{"formula": "(110)-oriented GaP surface, otherwise free of adsorbates", "case": "reaction PH3(g) + Cl* → PH2* + HCl(g) (exchange with a surface group; the molecule's H atom bonds to the surface group's Cl atom, and the rest of the molecule stays on the surface) at a surface Ga atom, with H bonded to a neighboring P, cell area 1.25 nm²", "xc": "r2SCAN+rVV10", "remark": "its k-points omit Γ, so the gap may be too wide; the saddle may be that of another motion", "calculated HOMO–LUMO gap of the thin slab at the TS (including surface states) [eV]": 1.87}
{"formula": "amorphous indium zinc oxide with an atomic In:Zn ratio of 2:1", "case": "O atom (bonded to 3 In; 1.81 Å from the defect) at interstitial H (charge +1; as a hydroxyl; nearest metals Zn at 2.4 Å, In at 2.6 Å, In at 2.8 Å, In at 2.9 Å and In at 3.0 Å)", "xc": "LAK on r2SCAN geometries", "remark": "such values missed their lab check; a learned potential made the glass; the structure isn't a minimum in HSE06", "nuclear quadrupole coupling constant C_Q of ¹⁷O [MHz]": 4.52}
{"formula": "otherwise H-covered Si(001)-2×1", "case": "band of the C-Si stretch of SiH3 bonded to C (mixed with the symmetric Si-C stretch of C bonded to four Si; one mode per cell) at the reacting site after the step Si2H6(g) → SiH3* + SiH3* (at the two atoms of one dimer (bare Si and bare C)), 2.4 nm² cell", "xc": "rev-vdW-DF2", "remark": "not checked against measurements; the product may have lower forms", "absolute IR intensity A per cell (E-field perpendicular to the surface) [km/mol]": 17}
{"formula": "aluminum nitride (AlN)", "case": "complex formed by O on the N site and Hf on the Al site (O_{N}–Hf_{Al}), charge -1, spin 1/2, about Cs symmetry, nucleus: Al with 4 N at 1.88 to 1.89 Å, 5.32 Å from the atom with the most spin, mean of 2 alike", "xc": "DD-PBE0 on HSE06 geometries", "²⁷Al CQ [MHz]": 1.70, "site spin magnetisation (Voronoi-cell integration) [electrons]": 0.006}
{"formula": "monoclinic hafnium oxide", "sg": "P2_1/c", "case": "complex formed by the H interstitial and W on the Hf site (H_{i}–W_{Hf}), charge -1, spin 1, about C1 symmetry, nucleus: O with 3 Hf at 2.15 to 2.19 Å and 1 W at 2.28 Å, 2.28 Å from the atom with the most spin", "xc": "HSE06", "smallest-magnitude principal value of the ¹⁷O hyperfine tensor [MHz]": -3.65, "intermediate-magnitude principal value of the ¹⁷O hyperfine tensor [MHz]": -6.32, "largest-magnitude principal value of the ¹⁷O hyperfine tensor [MHz]": -13.0, "core contribution to the ¹⁷O Fermi contact term [MHz]": 1.75}
{"formula": "MgZnO2 (Pmc21) with 6.25% of the Mg sites occupied by Ce (1.3×10²¹ cm⁻³)", "case": "ordered alloy, neutral dopants in a periodic supercell, undoped r2SCAN lattice parameters, without SOC", "xc": "LAK on r2SCAN geometries", "remark": "not checked against measurements", "mean energy of the lowest majority-spin Ce f level in the conduction band (above the valence band edge) [eV]": 3.25, "bottom of the lowest majority-spin Ce f level in the conduction band (above the valence band edge) [eV]": 3.25, "top of the lowest majority-spin Ce f level in the conduction band (above the valence band edge) [eV]": 3.25, "filling of the lowest majority-spin Ce f level in the conduction band [%]": 100, "share on Ce of the lowest majority-spin Ce f level in the conduction band [%]": 99}
{"formula": "gallium nitride (GaN)", "case": "Pt on the Ga site (Pt_{Ga}), charge +2, spin 1/2, about Cs symmetry, nucleus: Ga with 4 N at 1.93 to 2.02 Å, 3.27 Å from the atom with the most spin, mean of 2 alike", "xc": "HSE06", "remark": "the isotropic part lacks core polarization", "⁶⁹Ga principal hyperfine coupling constant (smallest in magnitude) [MHz]": 8.05, "intermediate-magnitude principal value of the ⁶⁹Ga hyperfine tensor [MHz]": 8.69, "⁶⁹Ga A-tensor eigenvalue of largest magnitude [MHz]": 16.0}
{"formula": "an O vacancy holding two H in amorphous In-Ga oxide (In:Ga = 1:5)", "xc": "HSE06 (relaxed in HSE06)", "remark": "a learned potential made the glass; not checked against measurements; the RPA puts such levels lower in energy", "σ of ε(+2/0) over sites [eV]": 0.21, "σ[ε(+2/0)] over sites, any downhill hops included for each charge state [eV]": 0.24}
{"formula": "titanium disilicide (TiSi2)", "sg": "Fddd", "case": "random distribution of Al on the Si sublattice, concentration 9% on the silicon sublattice, 6.2 per 100 sites overall, frozen ions, orientationally averaged", "xc": "r2SCAN + Kubo-Greenwood on PBEsol geometries", "residual electrical resistivity [μΩ·cm]": 16.1, "residual resistivity per unit defect concentration [μΩ cm per % of sites]": 2.6}
{"formula": "α-alumina", "case": "complex formed by N on the O site and Mg on the Al site (N_{O}–Mg_{Al}), charge 0, spin 1, about C1 symmetry, nucleus: O with 4 Al at 1.85 to 2.01 Å, 2.63 Å from the atom with the most spin", "xc": "HSE06", "¹⁷O A_iso [MHz]": -4.84, "A_dip(¹⁷O) (A∥ = A_iso + 2A_dip) [MHz]": -4.36, "¹⁷O quadrupole coupling constant [MHz]": 1.97, "quadrupolar asymmetry parameter ηQ": 0.42, "site spin magnetisation (Voronoi-cell integration) [electrons]": 0.045, "s contribution to the site's PAW-sphere spin magnetisation [electrons]": 0.002}
{"formula": "amorphous indium gallium oxide with an atomic In:Ga ratio of 2:1", "case": "In atom (bonded to 5 O at 2.07 to 2.25 Å), pristine, quenched model 4", "xc": "LAK on r2SCAN geometries", "remark": "such values missed their lab check, which had only other elements; a learned potential made the glass", "¹¹⁵In quadrupole coupling C_Q (eQV_zz/h) [MHz]": -265}
{"formula": "elementary step I2* → 2 I* on Ti5Si3(0001) with mixed Si/Ti termination", "xc": "rev-vdW-DF2", "remark": "this method missed its lab check; the program warned about an electronic state; no saddle was found on the path; a reactant or product has no intact minimum", "maximum energy along the proposed reaction path, relative to the gas-phase reactant [eV]": -2.56}
{"formula": "gold (Au)", "sg": "Fm-3m", "case": "Y substituting for Au at the (111) coherent twin boundary", "xc": "r2SCAN (VASP)", "relaxation volume Ω_rel in the bulk-like region distant from the fault [Å3]": 8.8}
{"formula": "amorphous InGaZnO4 (cooled at 3 K/ps)", "case": "O atom (neighbours Ga at 1.81 Å (which has 4 O), In at 2.05 Å (5 O), In at 2.13 Å (6 O)), defect-free, quenched sample 7, 1 eV broadening, energy scale calibrated to ZnO's measured peak", "xc": "LAK with a full core hole on r2SCAN geometries", "remark": "such values missed their lab check; a learned potential made the glass", "oxygen K-edge photoabsorption onset (defined by σ reaching 0.25 Mb) [eV]": 531.88, "O K-edge XAS centroid (528–548 eV) [eV]": 538.36, "O K-edge XAS peak position (1st of 2 peaks) [eV]": 536.0, "energy of the 2nd of 2 peaks in the O K-edge XANES [eV]": 539.5}
{"formula": "C", "sg": "Fd-3m", "case": "Ge on C's site next to Mg on C's site, in its lowest form at each charge", "xc": "HSE06", "relaxation volume of the defect with charge 0 [Å3]": 17.2, "strain derivative of the formation energy in charge state 0 under tensile biaxial strain in the (001) plane [meV/%]": -891, "strain sensitivity of the defect formation energy under [110] uniaxial tensile stress, signed minimum over orientations (q = 0) [meV/%]": -614, "strain derivative of the defect formation energy for uniaxial stress along [110] (tensile strain positive), charge state 0, maximum over defect orientations [meV/%]": -268}
{"formula": "HfZrO4", "sg": "Pc", "case": "W on Hf's site next to interstitial H, net spin 2 μB at charge -1 and 1 μB at charge -2, in a metastable form at charge -2", "xc": "r2SCAN", "remark": "from an extrapolated curve; such barriers missed their lab check, and real ones can be far lower", "Marcus barrier height for electron trapping at the defect with charge -1 [eV]": 0.07}